Computed values

1. Ga<sub>2</sub>O<sub>3</sub> in the amorphous phase, O atom (bonded to 3 Ga; 2.60 Å from the defect) at interstitial H (charge -1; as H on metal; nearest metals Ga at 1.7 Å, Ga at 1.9 Å, Ga at 2.8 Å, Ga at 3.2 Å and Ga at 3.3 Å): HSE06 on r2SCAN geometries (remark: such values missed their lab check; a learned potential made the glass; usually not the lowest form at this charge) quadrupole coupling C_Q of ¹⁷O 6.44 MHz
2. amorphous In-Ga-Zn-O (In:Ga:Zn = 3:1:1), O atom (bonded to 3 In; to 4 In without the defect; 3.51 Å from the defect) at an O vacancy with one H 2.7 Å away (charge -1; as H on metal; the missing O was bonded to 2 In and 1 Ga; the metals nearest to the vacant site are In at 1.5 Å, Ga at 1.7 Å, In at 2.9 Å, Zn at 3.2 Å and In at 3.3 Å): LAK on r2SCAN geometries (remark: such values missed their lab check; a learned potential made the glass; metals trap two of the electrons, and in HSE06 such forms are almost never as stable as charge +1; includes a lasting rearrangement of the glass) quadrupole coupling C_Q of ¹⁷O 3.53 MHz
3. amorphous In-Zn mixed oxide with a molar In-to-Zn ratio of 1:5, O atom (bonded to 1 In and 3 Zn; 2.91 Å from the defect) at an O vacancy with one H 2.7 Å away (charge -1; as H on metal; the missing O was bonded to 4 Zn; the metals nearest to the vacant site are Zn at 1.6 Å, Zn at 1.7 Å, Zn at 1.7 Å, Zn at 2.8 Å and Zn at 3.1 Å): r²SCAN (remark: such values missed their lab check; a learned potential made the glass; metals trap two of the electrons, and in HSE06 such forms are almost never as stable as charge +1) quadrupole coupling C_Q of ¹⁷O 5.28 MHz, field-gradient asymmetry η 0.44
4. amorphous Ga-Zn oxide (Ga:Zn = 5:1), O atom (bonded to 2 Ga and 1 Zn at 1.80 to 1.95 Å), defect-free, quenched sample 7: LAK on r2SCAN geometries (remark: such values missed their lab check; a learned potential made the glass) quadrupole coupling C_Q of ¹⁷O 4.00 MHz
5. amorphous In-Ga-Zn-O (In:Ga:Zn = 3:2:1), O atom (bonded to 2 In and 1 Ga; 2.70 Å from the defect) at interstitial H (charge -1; as a hydroxyl; nearest metals In at 2.5 Å, In at 2.6 Å, Ga at 2.6 Å, In at 2.6 Å and In at 2.8 Å): HSE06 on r2SCAN geometries (remark: such values missed their lab check; a learned potential made the glass; it may ionize in a larger cell; metals trap two of the electrons, and in HSE06 such forms are almost never as stable as charge +1) quadrupole coupling C_Q of ¹⁷O 3.53 MHz
6. amorphous In-Ga oxide (In:Ga = 1:2), O atom (bonded to 1 In and 2 Ga at 1.83 to 2.25 Å), defect-free, quenched sample 4: LAK on r2SCAN geometries (remark: such values missed their lab check; a learned potential made the glass) quadrupole coupling C_Q of ¹⁷O 4.88 MHz
7. amorphous In-Ga-Zn-O (In:Ga:Zn = 2:1:1), O atom (bonded to 2 In and 2 Zn; 3.37 Å from the defect) at interstitial H (charge +1; as a hydroxyl; nearest metals Zn at 2.5 Å, In at 2.6 Å, Zn at 2.7 Å, Ga at 2.9 Å and Zn at 2.9 Å): r²SCAN (remark: such values missed their lab check; a learned potential made the glass; includes a lasting rearrangement of the glass) quadrupole coupling C_Q of ¹⁷O -1.97 MHz, field-gradient asymmetry η 0.84
8. amorphous Ga-Zn mixed oxide with a molar Ga-to-Zn ratio of 2:1, O atom (bonded to 2 Ga and 1 Zn; 2.87 Å from the defect) at interstitial H (charge +1; as a hydroxyl; nearest metals Ga at 2.3 Å, Zn at 2.6 Å, Zn at 2.6 Å, Ga at 3.1 Å and Zn at 3.1 Å): LAK on r2SCAN geometries (remark: such values missed their lab check; a learned potential made the glass; the sign means little, as η is near 1) quadrupole coupling C_Q of ¹⁷O 4.55 MHz
9. amorphous In-Ga-Zn-O (In:Ga:Zn = 4:1:1), O atom (bonded to 2 In and 1 Zn; 3.61 Å from the defect) at interstitial H (charge +1; as a hydroxyl; nearest metals In at 2.5 Å, In at 2.5 Å, In at 2.8 Å, In at 3.0 Å and In at 3.3 Å): r²SCAN (remark: such values missed their lab check; a learned potential made the glass) quadrupole coupling C_Q of ¹⁷O 4.39 MHz, field-gradient asymmetry η 0.51
10. amorphous In-Ga-Zn-O (In:Ga:Zn = 2:1:3), O atom (bonded to 2 In and 2 Zn; 2.71 Å from the defect) at an O vacancy with one H 3.7 Å away (charge +1; as H on metal; the missing O was bonded to 3 In and 2 Zn; the metals nearest to the vacant site are Zn at 2.2 Å, In at 2.2 Å, In at 2.3 Å, In at 2.5 Å and Zn at 2.5 Å): HSE06 on r2SCAN geometries (remark: such values missed their lab check; a learned potential made the glass) quadrupole coupling C_Q of ¹⁷O 2.66 MHz
11. amorphous In-Ga-Zn-O (In:Ga:Zn = 5:1:3), O atom (bonded to 1 In, 1 Ga and 1 Zn; 3.58 Å from the defect) at an O vacancy (charge +2; the missing O was bonded to 2 In and 2 Zn; nearest metals Zn at 2.4 Å, In at 2.6 Å, Zn at 2.6 Å, In at 2.7 Å and In at 3.3 Å): r²SCAN (remark: such values missed their lab check; a learned potential made the glass; includes a lasting rearrangement of the glass) quadrupole coupling C_Q of ¹⁷O 4.15 MHz, field-gradient asymmetry η 0.88
12. amorphous InGaZnO<sub>4</sub> with a low mass density of 5.53 g cm⁻³, O atom (bonded to 2 In and 2 Zn; 3.65 Å from the defect) at an O vacancy holding two H (charge 0; as two H on metals; the missing O was bonded to 3 In and 1 Ga; nearest metals Ga at 1.9 Å, In at 2.3 Å, In at 2.4 Å, In at 2.8 Å and Zn at 3.3 Å): r²SCAN (remark: such values missed their lab check; a learned potential made the glass; includes a lasting rearrangement of the glass) quadrupole coupling C_Q of ¹⁷O -1.93 MHz, field-gradient asymmetry η 0.29
13. amorphous In-Ga mixed oxide with a molar In-to-Ga ratio of 3:1, O atom (bonded to 2 In and 1 Ga at 1.82 to 2.20 Å), defect-free, quenched sample 7: r2SCAN with semicore states (remark: such values missed their lab check; a learned potential made the glass) quadrupole coupling C_Q of ¹⁷O 3.66 MHz
14. amorphous In-Zn oxide (In:Zn = 5:1), O atom (bonded to 3 In; 3.16 Å from the defect) at an O vacancy (charge +2; the missing O was bonded to 3 In; nearest metals In at 2.3 Å, In at 2.5 Å, In at 3.0 Å, In at 3.6 Å and In at 3.7 Å): r²SCAN (remark: such values missed their lab check; a learned potential made the glass; includes a lasting rearrangement of the glass) quadrupole coupling C_Q of ¹⁷O 5.20 MHz, field-gradient asymmetry η 0.36
15. amorphous In-Ga-Zn-O (In:Ga:Zn = 2:1:2), O atom (bonded to 2 In, 1 Ga and 1 Zn; 3.25 Å from the defect) at an O vacancy holding two H (charge +2; as one H on metal and a hydroxyl; the missing O was bonded to 3 In and 1 Zn; nearest metals Zn at 1.9 Å, In at 2.1 Å, In at 2.2 Å, Ga at 3.7 Å and In at 3.8 Å): HSE06 on r2SCAN geometries (remark: such values missed their lab check; a learned potential made the glass; the sign means little, as η is near 1) quadrupole coupling C_Q of ¹⁷O -2.92 MHz
16. amorphous Ga-Zn oxide (Ga:Zn = 1:2), O atom (bonded to 1 Ga and 3 Zn at 1.84 to 2.19 Å), defect-free, quenched sample 5: LAK on r2SCAN geometries (remark: such values missed their lab check; a learned potential made the glass) quadrupole coupling C_Q of ¹⁷O -1.88 MHz
17. amorphous Ga-Zn mixed oxide with a molar Ga-to-Zn ratio of 1:1, O atom (neighbours Ga at 1.80 Å (which has 4 O), Ga at 1.89 Å (5 O), Zn at 1.99 Å (5 O); 2.7 Å from the defect) at interstitial H (charge -1; as H on metal; nearest metals Ga at 1.6 Å, Ga at 2.5 Å, Zn at 2.7 Å, Ga at 2.8 Å and Zn at 3.0 Å): LAK on r2SCAN geometries (remark: such values missed their lab check; a learned potential made the glass; usually not the lowest form at this charge; includes a lasting rearrangement of the glass) quadrupole coupling C_Q of ¹⁷O 3.76 MHz, field-gradient asymmetry η 0.73
18. amorphous In-Zn mixed oxide with a molar In-to-Zn ratio of 2:1, O atom (bonded to 3 In and 1 Zn; 3.76 Å from the defect) at an O vacancy (charge +2; the missing O was bonded to 3 In and 1 Zn; nearest metals Zn at 2.0 Å, In at 2.4 Å, In at 2.5 Å, In at 2.6 Å and In at 3.3 Å): LAK on r2SCAN geometries (remark: such values missed their lab check; a learned potential made the glass) quadrupole coupling C_Q of ¹⁷O -1.61 MHz
19. amorphous In-Ga-Zn-O (In:Ga:Zn = 1:4:1), O atom (bonded to 3 Ga; 2.11 Å from the defect) at an O vacancy holding two H (charge +2; as one H on metal and a hydroxyl; the missing O was bonded to 2 Ga and 1 Zn; nearest metals Ga at 1.8 Å, Ga at 1.9 Å, Zn at 2.6 Å, Ga at 2.9 Å and Ga at 3.7 Å): r²SCAN (remark: such values missed their lab check; a learned potential made the glass) quadrupole coupling C_Q of ¹⁷O 5.28 MHz, field-gradient asymmetry η 0.48
20. amorphous In-Ga mixed oxide with a molar In-to-Ga ratio of 1:1, O atom (neighbours Ga at 1.90 Å (which has 4 O), Ga at 1.93 Å (4 O), Ga at 1.98 Å (5 O); 2.38 Å from the defect) at an O vacancy (charge 0; the missing O was bonded to 3 Ga; nearest metals Ga at 1.5 Å, Ga at 1.6 Å, Ga at 2.4 Å, In at 3.4 Å and Ga at 3.4 Å): r²SCAN (remark: such values missed their lab check; a learned potential made the glass) quadrupole coupling C_Q of ¹⁷O 4.77 MHz, field-gradient asymmetry η 0.46
21. amorphous In-Ga-Zn-O (In:Ga:Zn = 1:3:6), O atom (bonded to 1 In and 3 Zn; 2.63 Å from the defect) at an O vacancy holding two H (charge 0; as two H on metals; the missing O was bonded to 3 In and 1 Zn; nearest metals Zn at 2.3 Å, In at 2.3 Å, In at 2.4 Å, In at 2.5 Å and In at 3.0 Å): HSE06 on r2SCAN geometries (remark: such values missed their lab check; a learned potential made the glass) quadrupole coupling C_Q of ¹⁷O -2.83 MHz
22. amorphous In-Ga-Zn-O (In:Ga:Zn = 2:3:1), O atom (bonded to 2 In, 1 Ga and 1 Zn at 1.89 to 2.24 Å), defect-free, quenched sample 4: LAK on r2SCAN geometries (remark: such values missed their lab check; a learned potential made the glass) quadrupole coupling C_Q of ¹⁷O 2.79 MHz
23. amorphous In-Ga-Zn-O (In:Ga:Zn = 1:3:2), O atom (bonded to 2 Ga and 1 Zn; 1.76 Å from the defect) at interstitial H (charge +1; as a hydroxyl; nearest metals Ga at 2.4 Å, In at 2.5 Å, In at 2.5 Å, Zn at 2.7 Å and Ga at 2.9 Å): r²SCAN (remark: such values missed their lab check; a learned potential made the glass) quadrupole coupling C_Q of ¹⁷O 4.45 MHz, field-gradient asymmetry η 0.55
24. amorphous In-Zn mixed oxide with a molar In-to-Zn ratio of 1:3, O atom (bonded to 4 Zn; 3.88 Å from the defect) at an O vacancy holding two H (charge 0; as two H on metals; the missing O was bonded to 3 In and 1 Zn; nearest metals In at 1.7 Å, Zn at 2.3 Å, In at 2.4 Å, In at 2.7 Å and In at 3.6 Å): r²SCAN (remark: such values missed their lab check; a learned potential made the glass) quadrupole coupling C_Q of ¹⁷O -2.55 MHz, field-gradient asymmetry η 0.64